First-principles data

| Crystal | Space group | Theory | Remark | Energy relative to the R32 structure [meV/atom] |
|---|---|---|---|---|
| Ag3CuSe2 | R-3m | LDA | doubtful: it includes the strain energy of another functional's geometry | 251.4 |